Compound & Space group & System & Functional & Donor transition level below the conduction band minimum [eV] & min(E$_T$ − E$_V$, E$_C$ − E$_T$) for the deepest defect level [eV] \\
\hline
Zn$_2$TeO$_5$ & No. 15 & vacant O site (VO) & r²SCAN, against HSE06's band edges & 1.27 & 1.47 \\